With r2SCAN+rVV10, we obtain for an isolated slab with 8 metal-atom layers built from bulk ferroelectric Pca21 HfO2 in the (001) orientation (P along [001], double-sided H2O adsorption (2 per face) with 1 H⁺ removed at P+ and re-adsorbed at P−, all per 26 Å² cell) (remark: not checked against measurements) a mean bond length of OH bound to 2 cations (at the polarization's negative face) of 2.18 Å, a mean Bader charge of OH bound to 2 cations (at the polarization's negative face) of -0.68 e, a mean bond length of H2O bound to 1 cation (at the polarization's negative face) of 2.24 Å and a mean Bader charge of H2O bound to 1 cation (at the polarization's negative face) of -0.02 e.
Calculations on a free-standing (111) film of 3 cation layers cut from monoclinic (P21/c) Hf0.5Zr0.5O2 (Hf and Zr in alternate planes, with 4 H2O taken up on each face per 49 Å² cell) with r2SCAN+rVV10 (remark: not checked against measurements; sensitive to the arrangement of H) yield a mean bond length of OH bound to 2 cations (at the face with the lower vacuum level) of 2.15 Å, a mean Bader charge of OH bound to 2 cations (at the face with the lower vacuum level) of -0.69 e, a mean bond length of H2O bound to 1 cation (at the face with the lower vacuum level) of 2.37 Å and a mean Bader charge of H2O bound to 1 cation (at the face with the lower vacuum level) of 0.01 e.
With r2SCAN+rVV10, we obtain for a T-phase (P42/nmc) ZrO2 (001) film with 6 layers of metal ions and vacuum on both sides (top and bottom surfaces each with 1 NH3 added per 26 Å², Miller indices of the 3.6 × 3.6 × 5.2 Å cell) (remark: not checked against measurements; the film left that phase as it relaxed, and what it became depends on the search; sensitive to the arrangement of H) a mean bond length of OH bound to 2 cations (at the face with the lower vacuum level) of 2.17 Å and a mean Bader charge of OH bound to 2 cations (at the face with the lower vacuum level) of -0.69 e.
Calculations on a substrate-free (001) film of beta-Ga2O3 (C2/m) made up of 6 cationic layers (Miller indices referred to a 12.2 × 3.0 × 5.8 Å cell, 2×1 surface cell, 1 H2O adsorbed per 37 Å² cell on each surface) with r2SCAN+rVV10 (remark: not checked against measurements) yield a mean bond length of OH bound to 2 cations (at the surface) of 1.96 Å and a mean Bader charge of OH bound to 2 cations (at the surface) of -0.66 e.
Calculations on a freestanding (001) film of orthorhombic TiO2 (brookite, space group Pbca) with a thickness of 6 cation layers (top and bottom surfaces each with 5 H2O added per 50 Å², Miller indices of the 9.2 × 5.4 × 5.1 Å cell) with r2SCAN+rVV10 (remark: not checked against measurements; some molecules are loosely bound and turn easily; sensitive to the arrangement of H) yield a mean bond length of OH bound to 2 cations (at the face with the lower vacuum level) of 2.07 Å, a mean Bader charge of OH bound to 2 cations (at the face with the lower vacuum level) of -0.62 e, a mean Bader charge of H2O bound to no cations (at the face with the lower vacuum level) of 0.00 e, a mean bond length of H2O bound to 1 cation (at the face with the lower vacuum level) of 2.18 Å and a mean Bader charge of H2O bound to 1 cation (at the face with the lower vacuum level) of 0.02 e.